DFT results

SevenNet-l3i5 (machine-learned potential) predicts that the Au3Ag2In (11-20) surface [P-6m2] (4.4 Å thick film) has a surface energy σ of 0.69 J/m2.

HSE predicts that the CaCu2As2 (1 0 0) surface [P4/nmm] (6.2 Å thick film) (remark: doubtful: it includes the strain energy of another functional's geometry) has a surface energy σ of 0.80 J/m2.

GGA-PBEsol gives the Co4PtNi (11-20) surface [P6/mmm] (8.0 Å thick film) a surface energy σ of 2.32 J/m2.

r²SCAN predicts that the (110) surface of VPd2Zn [P4/mmm] (5.8 Å film) has a surface energy σ of 1.89 J/m2.

PET-OMat-S (machine-learned potential) gives the Co2AgCu (11-20) surface [R3m] (3.9 Å thick film) a surface energy σ of 1.57 J/m2.

mBEEF gives the (100) surface of Mg2AgGaSe4 [I-42m] (11.9 Å film) (remark: doubtful: it includes the strain energy of another functional's geometry) a surface energy σ of 0.68 J/m2.

HSE predicts that the Cu2ZrS3 (0 0 1) surface [C2/m] (12.8 Å thick film) has a surface energy σ of 0.35 J/m2.

HSE predicts that the Sc3Ir2Zn (1 1 0) surface [P4/mmm] (6.7 Å thick film) (remark: doubtful: it includes the strain energy of another functional's geometry) has a surface energy σ of 1.74 J/m2.

PET-OMat-S (machine-learned potential) predicts that the TiVN (11-20) surface [P3m1] (5.8 Å thick film) has a surface energy σ of 2.71 J/m2.

SevenNet-0+D3(BJ) (machine-learned potential) predicts that the ScTaO4 (1 0 0) surface [Pmn2_1] (7.8 Å thick film) has a surface energy σ of 0.64 J/m2.

GGA-PBEsol gives the Ti5MnRh4 (1 0 1) surface [P4/mmm] (5.8 Å thick film) a surface energy σ of 2.70 J/m2.

rev-vdW-DF2 gives the RhAl3S6 (11-20) surface [R-3] (9.0 Å thick film) (remark: doubtful: it includes the strain energy of another functional's geometry) a surface energy σ of 0.86 J/m2.

r²SCAN+D4 gives the AgCu (1 1 0) surface [P4/mmm] (4.1 Å thick film) a surface energy σ of 1.48 J/m2.

r²SCAN predicts that the CoPtNi2 (1 0 0) surface [I-4m2] (3.6 Å thick film) has a surface energy σ of 2.27 J/m2.

HISS gives the ZrNi2Sn (11-20) surface [P6_3/mmc] (10.6 Å thick film) (remark: doubtful: it includes the strain energy of another functional's geometry) a surface energy σ of 1.97 J/m2.

r²SCAN gives the (100) surface of Y2Ni2Ga [Immm] (6.2 Å film) a surface energy σ of 1.44 J/m2.

HSE predicts that the TiTaMo3 (1 1 0) surface [Fmm2] (10.4 Å thick film) (remark: doubtful: it includes the strain energy of another functional's geometry) has a surface energy σ of 3.02 J/m2.

HSE gives the cubic Cs2NaFeCl6 (1 1 0) surface (14.5 Å thick film) a surface energy σ of 0.20 J/m2.

PET-MAD-S 1.6 (machine-learned potential) gives the TaAuAg (1 1 0) surface [P4/nmm] (4.0 Å thick film) a surface energy σ of 1.70 J/m2.

LDA predicts that the BaSn2Te3 (1 1 0) surface [Pmc2_1] (12.3 Å thick film) (remark: doubtful: it includes the strain energy of another functional's geometry) has a surface energy σ of 0.53 J/m2.

r²SCAN+SOC predicts that the Cs4BeP2 (11-20) surface [R-3m] (9.0 Å thick film) (remark: doubtful: it includes the strain energy of another functional's geometry) has a surface energy σ of 0.28 J/m2.

GGA-PBEsol predicts that the Co2PtTe6 (10-10) surface [P-31m] (11.6 Å thick film) has a surface energy σ of 0.91 J/m2.

r²SCAN gives the MnFeAs (10-10) surface [P-62m] (21.4 Å thick film) a surface energy σ of 1.34 J/m2.

r²SCAN predicts that the GaAl2B2As5 (11-20) surface [R3m] (5.6 Å thick film) has a surface energy σ of 0.71 J/m2.